Simulation summary

DFT (PBEsol) run on 4H-SiC(0001) with each surface Si atom singly terminated by hydrogen, band of the torsion of CH3 bonded to N (mixed with the skeletal bend at Hf bonded to three N and Si; rock of CH3 bonded to N; 4 modes per cell) at the reacting site after the step Si-H* + Hf(NMe2)4 → Si-Hf(NMe2)3* + HNMe2, cell area 1.0 nm² (remark: the product may have lower forms) finished: harmonic band position averaged over modes with intensities as weights = 330 1/cm
PW6B95-D3(BJ)//ωB97X-D3(BJ) run on the reactant complex of the gas-phase protolysis TaBr5 + CH3CH(CH3)OH → Ta(CH3CH(CH3)O)Br4 + HBr, singlet (remark: not checked against measurements) finished: H(298 K) − ΣH(free reactants, 298 K) = -92.4 kJ/mol
ωB97M-V/C-PCM//B3LYP-D4 with no outer waters and a literature proton hydration energy run on the aqueous equilibrium [Hg(C2H3O2)(H2O)3]⁺ ⇌ [Hg(C2H3O2)(OH)(H2O)2] + H⁺, ligand, in any protonation state: acetate (remark: the same calculation in ωB97M-V/SMD missed its lab check) finished: dissociation constant (pKa, 25 °C) = -5.0
RPBE ΔSCF on r2SCAN+rVV10 geometries run on clean W(110), surface W atom (bonded to 10 W, and to Si of the adsorbate; level with the adsorbate-free surface's top heavy atom) beside intact adsorbed SiH2Cl2, adsorbate coverage of 0.88 per nm² (remark: its lab check passed, but had no case like this; at best metastable, as a reacted form is lower) finished: W 4f7/2 core-level binding energy (CLBE, Fermi-level reference, aligned to one measured peak) = 31.21 eV, EB(W 4f7/2) − EB(substrate W 4f7/2) = -0.18 eV
DFT (r2SCAN) run on Mo at the Σ7(321)[-111] symmetric tilt GB in fcc Rh, substitutional solute on the Rh site, 1.23 atoms nm⁻² (remark: the solute's site lies off the boundary plane) finished: shortest Mo–Rh interatomic distance = 2.58 angstrom, Bader charge qB of the Mo impurity = 1.08 e, segregation-induced normal expansion of the grain boundary, relative to the undecorated boundary = 0.01 angstrom
PBEsol on HSE06 geometries run on zinc-blende GaAs, gallium-sulfur pair (Ga(As)–S(As)), charge +1, spin 1, about Cs symmetry, nucleus: As with 4 Ga at 2.45 to 2.47 Å, 4.01 Å from the atom with the most spin, mean of 2 alike (remark: the ground state is unsure; the isotropic part lacks core polarization; in a test radical the isotropic part was over 25% off the all-electron value) finished: ⁷⁵As isotropic hfcc = 13.8 MHz, ⁷⁵As anisotropic hyperfine constant b (A∥ = a + 2b) = 10.7 MHz
DFT (PBEsol) run on Ni3Al (Pm-3m), L12 structure, in tension along [111], other stresses relaxed (remark: past the first instability in PBEsol) finished: transverse strain ε_[1-10] under an applied tensile strain of 12.5% = -1.8 %, transverse strain ε_[1-10] under an applied tensile strain of 15% = -2.0 %, transverse strain ε_[1-10] under an applied tensile strain of 17.5% = -2.3 %, transverse strain ε_[1-10] under an applied tensile strain of 20% = -2.5 %, transverse strain ε_[1-10] under an applied tensile strain of 22.5% = -2.6 %, transverse strain ε_[1-10] under an applied tensile strain of 25% = -2.7 %
DFT (r2SCAN) run on non-crystalline Ga-Zn oxide of metal composition Ga:Zn = 1:2, Zn atom (bonded to 4 O; 2.72 Å from the defect) at an O vacancy (charge +2; the missing O was bonded to 2 Ga and 2 Zn; nearest metals Zn at 2.1 Å, Ga at 2.5 Å, Ga at 2.6 Å, Ga at 2.6 Å and Zn at 2.7 Å) (remark: not checked against measurements; a learned potential made the glass; without the cell's charged background, about 0.2 eV higher per unit of positive charge; with the core hole its sign may differ) finished: initial-state zinc 1s core-electron binding energy minus its mean value in the film without defects = 0.00 eV, Zn 1s binding energy shift without final-state effects, relative to the same atom in the absence of the defect = 0.14 eV
ωB97M-V/C-PCM//B3LYP-D4 run on the aqueous cleavage of the Ge-Ge bond of Ge(OGeH3)2(GeH3)-GeH3 (a cluster model of germanium under its native oxide) by water, 3 further explicit waters, in pure water, associative path (remark: this method missed its lab check; ωB97M-V's barriers for Ge and SiGe are far above those from measured etch rates) finished: maximum Gibbs energy rise from the reactants or any minimum to a later transition state at 25 °C = 146.4 kJ/mol, log10 k (Eyring, per bond, k in s⁻¹, 25 °C, pure water) = -12.9
LAK on r2SCAN geometries run on amorphous Ga-Zn oxide (Ga:Zn = 2:1), O atom (bonded to 1 Ga and 2 Zn; 3.26 Å from the defect) at interstitial H (charge +1; as a hydroxyl; nearest metals Ga at 2.2 Å, Ga at 2.4 Å, Ga at 2.6 Å, Ga at 3.1 Å and Zn at 3.3 Å) (remark: such values missed their lab check; a learned potential made the glass) finished: NQCC C_Q for ¹⁷O = 5.11 MHz
r2SCAN+rVV10 run on isolated slab with 8 metal-atom layers built from bulk ferroelectric Pca21 Hf0.5Zr0.5O2 in the (011) orientation, polar along c, Hf and Zr ordered in alternate layers, after adsorption of 1 HCl on each face of the 37 Å² cell (remark: not checked against measurements; it may have no barrier to the lower form; sensitive to the arrangement of H; only metastable; the k-mesh can miss a band edge) finished: electron affinity E_vac − EC (bulk EC, surface with positive bound polarization charge) = 2.72 eV
vdW-DF2 run on Ta(NtBu)(NEt2)3 adsorbed on bare Ti(0001), associative (non-dissociative) adsorption at 0.64 nm⁻² (remark: the same calculation in r2SCAN+rVV10 missed its lab check; at best metastable, as a reacted form is lower in r2SCAN+rVV10) finished: ΔE_ads (negative means binding) = -0.96 eV
HSE06 ΔSCF on r2SCAN+rVV10 geometries run on pristine GaN (10-10) facet, surface N atom (bonded to 3 Ga, and to Al of the adsorbate; level with the adsorbate-free surface's top heavy atom; one of 2 alike) beside reacted AlCl3 (split into AlCl2 (on Ga and N) and Cl (on Ga)), adsorbate coverage of 1.01 per nm² (remark: its lab check passed, but had no case like this; other products may be lower) finished: EB(N 1s) (adsorbate-free surface E_vac = 0, calibrated to one experimental line) = 401.73 eV, EB(N 1s) − EB(substrate N 1s) = -0.06 eV
r2SCAN on r2SCAN+rVV10 geometries run on Al2O3(1-102) (α phase, hydroxylated, terminal OH: 4.1 nm⁻², bridging OH: 4.1 nm⁻²), surface Al atom (bonded to 5 O, and to C of the adsorbate; 1.4 Å below the adsorbate-free surface's top heavy atom) beside reacted AlMe3 (split into C2H6Al (on Al and O) and CH3 (on Al)), adsorbate coverage of 0.82 per nm² (remark: other products may be lower) finished: ground-state QTAIM charge of Al = 2.46 e, q_Bader(Al) with the core hole (hole charge included) = 2.76 e
ωB97M-V/C-PCM//B3LYP-D4 run on Sn–N bond cleavage in SnF3-NHSn(OH)3 (a cluster model of an oxidized tin nitride surface) by HF2⁻ in aqueous solution, explicit solvation by 3 further H2O, 1 mol dm⁻³ etchant, mechanism in which the metal first coordinates the new ligand (remark: this method missed its lab check; the metal has fewer neighbors than in many solids, so may react far more easily than its film; the metal may hold too few waters; ωB97M-V's barriers on metals are below measured ones; forms with a further bridge, which can be much lower, were left out) finished: maximum Gibbs energy rise from the reactants or any minimum to a later transition state at 25 °C = 105.5 kJ/mol, log10 of the Eyring rate constant per bond (s⁻¹) at 25 °C and 1 M etchant = -5.7
DFT (PBEsol) run on amorphous SiO2 with 4.1 OH per nm², band of the bend of OH bonded to Si (the higher in wavenumber of 2 such; one mode per cell) at the reacting site after the step O-H* + Si(nPr)(OMe)3 → O-Si(OMe)3* + C3H8, 1.5 nm² cell (remark: such values missed their lab check in r2SCAN+rVV10; one small patch, and a learned potential made the glass; the product may have lower forms) finished: harmonic frequency = 1247 1/cm